Within DD-PBE0 on HSE06 geometries, the F-Sc pair (F(C)–Sc(Si)) in 4H-silicon carbide (4H polytype, charge -1, spin 1/2, on the hexagonal site of Si and the quasi-cubic site of C, about Cs symmetry, nucleus: Sc with 1 F at 2.02 Å and 3 C at 2.13 to 2.17 Å, part of the defect and with the most spin) (remark: transition-metal guests' couplings missed their lab check) is found to have an a_iso(⁴⁵Sc) of 15.6 MHz and a (A∥ − a_iso)/2 for the ⁴⁵Sc nucleus of 24.0 MHz.

Within r²SCAN on HSE06 geometries, the Sc-vacancy pair (Sc(Zr)–V(O)) in monoclinic zirconia in P2_1/c, monoclinic (charge +2, spin 1/2, on the O site with 3 Zr at a mean 2.09 Å, about C1 symmetry, nucleus: Sc with 6 O at 2.04 to 2.17 Å, part of the defect, 2.17 Å from the atom with the most spin) (remark: transition-metal guests' couplings missed their lab check) is found to have an a_iso(⁴⁵Sc) of -14.9 MHz and a (A∥ − a_iso)/2 for the ⁴⁵Sc nucleus of 1.48 MHz.